Simulation summary

According to PBEsol+SOC, Mg3 Mn3 Se4 Te2 (P3m1) (remark: not the ground state) has a computed bandgap energy of 0.0 eV.